Calculated properties

TaNb2Sn (Ama2) by DFT (r2SCAN) -> mean interband ε2 from 800 to 2500 nm 40
Zr2NiPd (Amm2, No. 38) by DFT (r2SCAN) -> mean interband ε2 from 800 to 2500 nm 44
Sc2ZrRu (Immm) by DFT (r2SCAN) -> mean interband ε2 from 800 to 2500 nm 26
Ba5Mg4Ag (P4/mmm) by DFT (r2SCAN) -> mean interband ε2 from 800 to 2500 nm 19
Sr2Ge2Si (C2/m) by DFT (r2SCAN) -> mean interband ε2 from 800 to 2500 nm 21
Nb2NiTe2Se4 (C2/m, No. 12) by r2SCAN+rVV10 -> mean interband ε2 from 800 to 2500 nm 9.6
YSc4Ru5 (P4/mmm, No. 123) by DFT (r2SCAN) -> mean interband ε2 from 800 to 2500 nm 9.9
Nb5Ga2Ge (I4/mcm, No. 140) by DFT (r2SCAN) -> mean interband ε2 from 800 to 2500 nm 40
YSc3P4 (Cmmm, No. 65) by DFT (r2SCAN) -> mean interband ε2 from 800 to 2500 nm 7.5
Hf (P6/mmm, No. 191) by DFT (r2SCAN) -> mean interband ε2 from 800 to 2500 nm 38
Pt2RhS4 (Imma) by DFT (r2SCAN) -> mean interband ε2 from 800 to 2500 nm 12
V2WRh9 (R-3m) by DFT (r2SCAN) -> mean interband ε2 from 800 to 2500 nm 52